With GGA-PBEsol, we obtain for the (001) face of dilithium oxide in P4<sub>2</sub>/mnm, No. 136 (13.8 Å film) an ionisation energy of 4.89 eV. With LDA, we obtain for a 2D slab of W<sub>4</sub>MoS<sub>7</sub>Se<sub>3</sub> in Cm, No. 8 (2 layers) (remark: doubtful) an ionisation energy of 5.63 eV. Calculations on a neutral H monovacancy (V<sub>H</sub>) in a sheet of H<sub>2</sub>Cd<sub>2</sub>O<sub>3</sub> (28-atom cell) with HSE (remark: doubtful) yield an ionisation energy of 4.93 eV. With HSE, we obtain for the (11-20) face of calcia in P6<sub>3</sub>/mmc, No. 194 (9.9 Å film) an ionisation energy of 4.74 eV. Calculations on the (100) face of Al<sub>2</sub>PAs in Pmn2<sub>1</sub>, No. 31 (5.9 Å film) with GGA-PBEsol yield an ionisation energy of 5.62 eV. With HSE06@PBE, we obtain for the (11-20) face of AlGaN<sub>2</sub> in P3m1, No. 156 (4.7 Å film) an ionisation energy of 6.27 eV. Calculations on the (11-20) face of SrBi<sub>2</sub>O<sub>6</sub> in P-31m, No. 162 (8.4 Å film) with optB88-vdW yield an ionisation energy of 7.20 eV. With HSE, we obtain for the (100) face of SrGaN in P4/nmm, No. 129 (5.7 Å film) (remark: doubtful: this k-mesh is coarse for a metal) an ionisation energy of 3.82 eV. With HSE, we obtain for the (100) surface of LuCuAs2 in P4/nmm (3.8 Å film) an ionisation energy of 4.67 eV. With HISS, we obtain for a 2D slab of Ca<sub>2</sub>MnBr<sub>6</sub> an ionisation energy of 8.18 eV. Calculations on the (11-20) surface of YAgOSe in R-3m (5.9 Å film) with r2SCAN+rVV10 (remark: doubtful: the cells may differ in a second way, such as a distortion that only some of them made, so their differences needn't come from the stated change) yield an ionisation energy of 4.99 eV. With r²SCAN, we obtain for the (100) face of SrCaTi<sub>2</sub>O<sub>6</sub> in I-42m, No. 121 (5.4 Å film) an ionisation energy of 5.82 eV. With r²SCAN, we obtain for a neutral Sn monovacancy (V<sub>Sn</sub>) in a sheet of Sn<sub>2</sub>HfF<sub>8</sub> (33-atom cell) an ionisation energy of 7.45 eV. With TASK, we obtain for the (001) face of thallous chloride in Fm-3m, No. 225 (9.5 Å film) an ionisation energy of 5.92 eV. Calculations on the (100) surface of Ba2HfS2Se2 in I4/mmm (4.9 Å film) with GGA-PBEsol yield an ionisation energy of 4.78 eV. With MGGAC, we obtain for a sheet of Sb4STe5 an ionisation energy of 5.09 eV. With r²SCAN, we obtain for the (11-20) surface of LaSeF in P63/mmc (8.4 Å film) an ionisation energy of 5.21 eV. Calculations on the (010) face of Ba<sub>2</sub>SbSnP in P2<sub>1</sub>/m, No. 11 (4.6 Å film) with HSEsol yield an ionisation energy of 3.99 eV. With r²SCAN, we obtain for the (100) face of Pb<sub>3</sub>Sn<sub>2</sub>Se<sub>2</sub>Te<sub>3</sub> in C2/m, No. 12 (12.7 Å film) an ionisation energy of 4.37 eV. Calculations on the (100) surface of NaAgF2 in C2/m (13.6 Å film) with r²SCAN yield an ionisation energy of 6.05 eV. Calculations on the (100) face of baddeleyite-type TaNO (14.7 Å film) with GGA-PBEsol yield an ionisation energy of 6.84 eV. Calculations on the (010) face of ScInZnSe<sub>3</sub> in P2<sub>1</sub>/m, No. 11 (5.8 Å film) with HSEsol yield an ionisation energy of 5.02 eV. Calculations on the (010) face of Cd<sub>3</sub>Se<sub>2</sub>Te in Imm2, No. 44 (19.8 Å film) with EV93 yield an ionisation energy of 5.07 eV. Calculations on the (100) surface of Ba2HgSbBi in Cmc21 (7.4 Å film) with HISS yield an ionisation energy of 3.98 eV. With GGA-PBEsol, we obtain for the (100) face of CdZnSe<sub>2</sub> in Pmn2<sub>1</sub>, No. 31 (6.2 Å film) an ionisation energy of 5.86 eV. With HSEsol, we obtain for a (001)-cut slab of ScSe<sub>2</sub> (about 10 Å thick) an ionisation energy of 5.76 eV. With HSE, we obtain for a (100) film of CuGa2AsTe2 (about 10 Å thick (on the ordered crystal's own axes), with Sb for the outermost As) an ionisation energy of 4.34 eV. Calculations on the (110) surface of BaZrF6 in Cmme (15.8 Å film) with BEEF-vdW yield an ionisation energy of 8.62 eV. Calculations on the (010) face of Cd<sub>3</sub>SSe<sub>2</sub> in Cc, No. 9 (12.7 Å film) with HSE yield an ionisation energy of 6.31 eV. Calculations on the (010) surface of K2TlBr3 in Immm (9.8 Å film) with TASK yield an ionisation energy of 5.95 eV. With HSEsol, we obtain for the (100) face of Sn<sub>2</sub>GeSi<sub>2</sub> in C2/m, No. 12 (10.4 Å film, hydrogen-capped) (remark: doubtful: this k-mesh is coarse for a metal) an ionisation energy of 4.35 eV. Calculations on a (100) film of HgZnSe2 (about 11 Å thick ({10-10} on the underlying hexagonal axes)) with SCAN+rVV10 yield an ionisation energy of 5.70 eV.